Calculated properties

1. Si (Fd-3m), Ge on Si's site at the extrinsic stacking fault on (111), charge 0: r2SCAN (VASP) relaxation volume far from the fault 2.1 Å3